{"formula": "gaseous SiHF3", "case": "name: trifluorosilane", "xc": "ωB97X-D3(BJ)", "d(Si–H) [Å]": 1.460, "distance between the central Si atom and a coordinating F atom [Å]": 1.579, "F-Si-F bond angle [degrees]": 108, "fluorine–silicon–hydrogen angle [degrees]": 111}
{"formula": "Si(GeH3)3-H with aqueous solvation", "case": "reactant, before attack at the bond written as a dash", "xc": "B3LYP-D4/C-PCM", "length of the Si–H bond to the leaving group [Å]": 1.490}
{"formula": "gas-phase insertion transition state [SiH3N(CH3)2···SiCl2]‡ leading to CH3N(CH3)SiH2SiHCl2", "case": "singlet pathway", "xc": "ωB97X-D3(BJ)", "breaking silicon–hydrogen bond distance [Å]": 1.75, "Mayer bond order of the breaking Si–H bond": 0.40, "forming Si-Si bond distance [Å]": 2.40, "Mayer bond order for the newly forming silicon–silicon bond": 0.70, "forming Si–H bond length [Å]": 1.68, "Mayer bond index for the forming Si-H bond": 0.52}
{"formula": "the transition state of the gas-phase abstraction SiH(N(CH3)2)3 + OH → Si(N(CH3)2)3 + H2O", "case": "doublet path", "xc": "ωB97X-D3(BJ)", "breaking silicon–hydrogen bond distance [Å]": 1.52, "Mayer bond order of the breaking Si–H bond": 0.86, "forming O–H bond length [Å]": 1.74, "Mayer bond index for the forming O-H bond": 0.15}
{"formula": "Co(CH2CHCH2)(CO)2 + SiH2Cl2 → CoH(CH2CHCH2)(SiHCl2)(CO)2 (gas phase, oxidative addition)", "xc": "ωB97X-D3(BJ)", "remark": "a species has a lower, rearranged form; the bond is only partly broken in the product", "r_Si–H (broken bond, product geometry) [Å]": 1.94, "product Mayer bond order for the broken silicon–hydrogen bond": 0.25, "new Co–Si bond length in the product [Å]": 2.20, "Mayer bond index for the Co-Si bond formed in the product": 0.79, "new Co–H bond length in the product [Å]": 1.49, "Mayer bond index for the Co-H bond formed in the product": 0.61}
{"formula": "first transition state in the aqueous cleavage of the Si-H bond of Si(SiH3)2(OH)-H (a cluster model of silicon) by F⁻", "case": "3 further explicit waters, etchant at 1 mol/L, associative path; at this point: Si-F forms", "xc": "B3LYP-D4/C-PCM", "length of the Si–H bond to the leaving group [Å]": 1.519, "magnitude of the imaginary frequency ν‡ [cm-1]": 99, "forming Si–F bond distance [Å]": 2.146, "entering group–reaction centre–leaving group angle [degrees]": 176}
{"formula": "AlH(CH3)2 + SiH2Cl2 → Al(CH3)2Cl + SiH3Cl TS (ligand exchange, gas phase)", "case": "singlet pathway", "xc": "ωB97X-D3(BJ)", "forming Si–H bond length [Å]": 1.63, "Mayer bond index for the forming Si-H bond": 0.55}
{"formula": "transition state of the gas-phase oxidative addition Rh(acac) + SiH2Cl2 → RhH(SiHCl2)(acac)", "case": "singlet path, step 2 of 2; acac: acetylacetonate", "xc": "ωB97X-D3(BJ)", "silicon–hydrogen distance for the bond that the reaction cleaves [Å]": 1.63, "MBO(Si–H) for the bond broken during the reaction": 0.57, "d(Rh–Si) for the bond formed by the reaction [Å]": 2.22, "Mayer bond order of the Rh–Si bond formed in the reaction": 0.85, "d(Rh–H) for the bond formed by the reaction [Å]": 1.66, "Mayer bond order of the Rh–H bond formed in the reaction": 0.40}
{"formula": "second transition state in the aqueous oxidation of the Si-H bond of Si(AsH2)(SiH3)(OH)-H (a cluster model of silicon with arsenic) by HO2⁻", "case": "3 further explicit waters, etchant at 1 mol/L, multistep oxidation; at this point: H-O forms, Si-H breaks and O-O breaks", "xc": "B3LYP-D4/C-PCM", "length of the Si–H bond to the leaving group [Å]": 1.575, "magnitude of the imaginary frequency ν‡ [cm-1]": 645}
{"formula": "gaseous SiH2BrI⁺", "case": "doublet, cation of: bromoiodosilane", "xc": "ωB97X-D3(BJ)", "distance between the central Si atom and a coordinating H atom [Å]": 1.465, "d(Si–Br) [Å]": 2.213, "d(Si–I) [Å]": 2.468, "bromine–silicon–hydrogen angle [degrees]": 113, "bromine–silicon–iodine angle [degrees]": 82, "H-Si-H bond angle [degrees]": 120}
{"formula": "the intermediate in the aqueous cleavage of the Si-H bond of Si(OSiH3)(SiH3)2-H (a cluster model of silicon's native oxide) by HF2⁻", "case": "3 further explicit waters, etchant at 1 mol/L, associative path; at this point: adduct", "xc": "B3LYP-D4/C-PCM", "length of the Si–H bond to the leaving group [Å]": 1.477, "Si-F bond length (entering group) [Å]": 2.316, "∠(new ligand–central atom–leaving group) [degrees]": 78}
{"formula": "SiHCl3 + AlI3 → SiCl3I + AlHI2 TS (ligand exchange, gas phase)", "case": "singlet pathway", "xc": "ωB97X-D3(BJ)", "breaking silicon–hydrogen bond distance [Å]": 1.58, "Mayer bond order of the breaking Si–H bond": 0.56, "breaking aluminum–iodine bond distance [Å]": 2.52, "Mayer bond order of the breaking Al–I bond": 0.86, "forming Si–I bond length [Å]": 2.78, "Mayer bond index for the forming Si-I bond": 0.60}
{"formula": "transition structure for gas-phase silyl-group transfer between SiH2Cl2 and Si2H6 to form SiH3SiHCl2 and SiH4", "case": "singlet pathway", "xc": "ωB97X-D3(BJ)", "forming Si–H bond length [Å]": 1.74, "Mayer bond index for the forming Si-H bond": 0.36}
{"formula": "W(CO)5 + SiH2Cl2 → WH(SiHCl2)(CO)5 (gas phase, oxidative addition)", "xc": "ωB97X-D3(BJ)", "remark": "the bond is only partly broken in the product", "r_Si–H (broken bond, product geometry) [Å]": 1.70, "product Mayer bond order for the broken silicon–hydrogen bond": 0.43, "new W–Si bond length in the product [Å]": 2.55, "Mayer bond index for the W-Si bond formed in the product": 0.61, "new W–H bond length in the product [Å]": 1.78, "Mayer bond index for the W-H bond formed in the product": 0.47}
{"formula": "gaseous SiHFBr2", "case": "name: dibromofluorosilane", "xc": "ωB97X-D3(BJ)", "d(Si–H) [Å]": 1.465, "d(Si–F) [Å]": 1.587, "distance between the central Si atom and a coordinating Br atom [Å]": 2.183, "Br-Si-Br bond angle [degrees]": 110, "bromine–silicon–fluorine angle [degrees]": 108, "bromine–silicon–hydrogen angle [degrees]": 110}
{"formula": "gaseous SiH(NEt2)2", "case": "name: bis(diethylamido)hydridosilicon", "xc": "ωB97X-D3(BJ)", "distance between the central Si atom and a coordinating H atom [Å]": 1.508, "minimum center–ligand bond length r(Si–N) [Å]": 1.721, "longest Si(center)–N(ligand) distance [Å]": 1.728, "H-Si-N bond angle (min.) [degrees]": 103, "widest angle at silicon between Si–H and Si–N bonds [degrees]": 114, "N-Si-N bond angle [degrees]": 109}
{"formula": "gas-phase reaction SiH2Cl2 + N2H4 → SiHCl2NHNH2 + H2", "xc": "ωB97X-D3(BJ)", "reacting Si-H bond length in reactant 1 [Å]": 1.47, "Si-H Mayer BO (reacting bond, reactant 1)": 0.94, "net charge on the Si atom in reactant 1 by Hirshfeld partitioning [e]": 0.35, "second reactant's reacting H–N bond length [Å]": 1.02, "MBO(H–N) for the reacting bond in the second reactant": 0.99}
{"formula": "gaseous SiH2(NHtBu)2", "xc": "PBE0-D3(BJ)", "interatomic distance between the central silicon atom and the hydrogen atom of the ligand [Å]": 1.486, "interatomic distance between the central silicon atom and the nitrogen atom of the ligand [Å]": 1.719, "intrinsic atomic orbital (IAO) charge of the central Si atom [e]": 1.02, "Bader partial charge on the Si centre [e]": 2.96}
{"formula": "the transition state of the gas-phase oxidative addition RhCl(CO)2 + SiH4 → RhH(SiH3)Cl(CO)2", "case": "singlet path, step 2 of 2", "xc": "ωB97X-D3(BJ)", "silicon–hydrogen distance for the bond that the reaction cleaves [Å]": 2.44, "MBO(Si–H) for the bond broken during the reaction": 0.08, "d(Rh–Si) for the bond formed by the reaction [Å]": 2.30, "Mayer bond order of the Rh–Si bond formed in the reaction": 0.95, "d(Rh–H) for the bond formed by the reaction [Å]": 1.56, "Mayer bond order of the Rh–H bond formed in the reaction": 0.84}
{"formula": "the transition state in the aqueous oxidation of the Si-H bond of Si(SiH3)3-H (a cluster model of silicon) by H2O2 with H3O⁺", "case": "3 further explicit waters, etchant at 1 mol/L, its parts already together, one-step oxidation; at this point: Si-O forms, H-O forms, Si-H breaks, O-O breaks and 2 H transfers", "xc": "B3LYP-D4/C-PCM", "length of the Si–H bond to the leaving group [Å]": 1.578, "magnitude of the imaginary frequency ν‡ [cm-1]": 792, "forming Si–O bond distance [Å]": 2.905, "entering group–reaction centre–leaving group angle [degrees]": 14}
{"formula": "second transition state in the aqueous cleavage of the Si-H bond of Si(GeH3)2F-H (a cluster model of SiGe) by HF2⁻", "case": "3 further explicit waters, etchant at 1 mol/L, associative path; at this point: Si-F forms and H transfer", "xc": "B3LYP-D4/C-PCM", "length of the Si–H bond to the leaving group [Å]": 1.504, "magnitude of the imaginary frequency ν‡ [cm-1]": 225, "forming Si–F bond distance [Å]": 2.263, "entering group–reaction centre–leaving group angle [degrees]": 177}
{"formula": "first transition state in the aqueous oxidation of the Si-H bond of Si(SiH3)(CH3)(OH)-H (a cluster model of silicon with carbon) by H2O2", "case": "3 further explicit waters, etchant at 1 mol/L, multistep oxidation; at this point: Si-O forms and 2 H transfers", "xc": "B3LYP-D4/C-PCM", "length of the Si–H bond to the leaving group [Å]": 1.490, "magnitude of the imaginary frequency ν‡ [cm-1]": 551, "forming Si–O bond distance [Å]": 1.928, "entering group–reaction centre–leaving group angle [degrees]": 86}
{"formula": "first transition state in the aqueous cleavage of the Si-H bond of SiHF2-H by HF", "case": "3 further explicit waters, etchant at 1 mol/L, associative path; at this point: Si-F forms and 2 H transfers", "xc": "B3LYP-D4/C-PCM", "length of the Si–H bond to the leaving group [Å]": 1.463, "magnitude of the imaginary frequency ν‡ [cm-1]": 100, "forming Si–F bond distance [Å]": 2.461, "entering group–reaction centre–leaving group angle [degrees]": 75}
{"formula": "gas-phase protonolysis TS for SiHCl3 + HCOOH → SiCl3OCHO + H2", "case": "singlet pathway", "xc": "ωB97X-D3(BJ)", "breaking silicon–hydrogen bond distance [Å]": 1.63, "Mayer bond order of the breaking Si–H bond": 0.58, "breaking hydrogen–oxygen bond distance [Å]": 1.16, "Mayer bond order of the breaking H–O bond": 0.53, "forming Si–O bond length [Å]": 1.79, "Mayer bond index for the forming Si-O bond": 0.83}
{"formula": "gas-phase reaction between SiHCl3 and SiF2 yielding the insertion product SiHF2SiCl3", "xc": "ωB97X-D3(BJ)", "reacting Si-H bond length in reactant 1 [Å]": 1.47, "Si-H Mayer BO (reacting bond, reactant 1)": 0.94, "net charge on the Si atom in reactant 1 by Hirshfeld partitioning [e]": 0.35}
{"formula": "gaseous SiH2(py)⁺", "case": "doublet, cation of: dihydrido(pyridine)silicon", "xc": "ωB97X-D3(BJ)", "distance between the central Si atom and a coordinating H atom [Å]": 1.480, "d(Si–N) [Å]": 1.844, "H-Si-H bond angle [degrees]": 116, "hydrogen–silicon–nitrogen angle [degrees]": 104}
{"formula": "intermediate in the aqueous oxidation of the Si-H bond of Si(SiH3)(SnH3)(OH)-H (a cluster model of SiGeSn) by peracetic acid", "case": "3 further explicit waters, etchant at 1 mol/L, multistep oxidation; at this point: adduct", "xc": "B3LYP-D4/C-PCM", "length of the Si–H bond to the leaving group [Å]": 1.483}
{"formula": "transition state of the gas-phase reaction MoO2Br2 + SiH(OSiH3)3 → MoH(O)(OSi(OSiH3)3)Br2", "case": "singlet path; second reactant: a molecular model of a hydride; surface modeled: silica", "xc": "ωB97X-D3(BJ)", "breaking silicon–hydrogen bond distance [Å]": 1.69, "Mayer bond order of the breaking Si–H bond": 0.36, "forming Mo–H bond length [Å]": 1.78, "Mayer bond index for the forming Mo-H bond": 0.54, "forming Si–O bond length [Å]": 1.97, "Mayer bond index for the forming Si-O bond": 0.53}
{"formula": "the transition state of the gas-phase ligand exchange SiH(CH3)3 + Zn(C2H5)2 → Si(CH2CH3)(CH3)3 + ZnH(C2H5)", "case": "singlet path", "xc": "ωB97X-D3(BJ)", "breaking silicon–hydrogen bond distance [Å]": 1.80, "Mayer bond order of the breaking Si–H bond": 0.33, "breaking zinc–carbon bond distance [Å]": 2.15, "Mayer bond order of the breaking Zn–C bond": 0.45, "forming Si–C bond length [Å]": 2.30, "Mayer bond index for the forming Si-C bond": 0.51}
{"formula": "first transition state in the aqueous cleavage of the Si-H bond of Si(GeH3)2F-H (a cluster model of SiGe) by OH⁻", "case": "3 further explicit waters, etchant at 1 mol/L, associative path; at this point: Si-O forms and 2 H transfers", "xc": "B3LYP-D4/C-PCM", "length of the Si–H bond to the leaving group [Å]": 1.480, "magnitude of the imaginary frequency ν‡ [cm-1]": 799, "forming Si–O bond distance [Å]": 2.513, "entering group–reaction centre–leaving group angle [degrees]": 75}
{"formula": "SiH(CH3)3 + SiH2Cl2 → SiCl(CH3)3 + SiH3Cl TS (ligand exchange, gas phase)", "case": "singlet pathway", "xc": "ωB97X-D3(BJ)", "breaking silicon–hydrogen bond distance [Å]": 1.74, "Mayer bond order of the breaking Si–H bond": 0.35, "breaking silicon–chlorine bond distance [Å]": 2.43, "Mayer bond order of the breaking Si–Cl bond": 0.54, "forming Si–Cl bond length [Å]": 2.54, "Mayer bond index for the forming Si-Cl bond": 0.46}
{"formula": "intermediate in the aqueous oxidation of the Si-H bond of Si(AsH2)(SiH3)(OH)-H (a cluster model of silicon with arsenic) by H2O2", "case": "3 further explicit waters, etchant at 1 mol/L, multistep oxidation; at this point: adduct", "xc": "B3LYP-D4/C-PCM", "length of the Si–H bond to the leaving group [Å]": 1.490}